{"compound": "amorphous In-Ga-Zn oxide (In:Ga:Zn = 3:1:2)", "system": "Ga atom (neighbours O at 1.85, 1.86 and 1.90 Å; nearest metal In at 3.03 Å; 1.81 Å from the defect) with the most spin in its sphere at an O vacancy (charge +1; the missing O was bonded to 2 In, 1 Ga and 1 Zn; nearest metals Ga at 1.8 Å, In at 2.2 Å, In at 2.6 Å, Zn at 2.7 Å and Ga at 3.7 Å)", "method": "r2SCAN meta-GGA", "remark": "not checked against measurements; a learned potential made the glass; it may ionize in a larger cell; this method's Ga and In couplings were 30 to 70% too small in two measured radicals; the isotropic part lacks core polarization; this form is never the stable one in HSE06", "a_iso for ⁶⁹Ga [MHz]": 2555, "principal value of A(⁶⁹Ga) with the smallest magnitude [MHz]": 2486, "intermediate-magnitude principal component of the gallium-69 hyperfine interaction [MHz]": 2487, "⁶⁹Ga hyperfine tensor eigenvalue of greatest magnitude [MHz]": 2691}